At the PBEsol level, Cd1 Hg1 Se1 Te1 (Cm, No. 8) (remark: without LO-TO splitting) shows a maximum zone-center phonon frequency (no LO-TO splitting) of 177 cm⁻¹.